Simulation summary

According to PBE, Cs3CoBr5 (I4/mcm) has a density of 3.80 g/cm³, an energy above competing phases of 1 meV/atom and a cohesive energy of 2.93 eV/atom.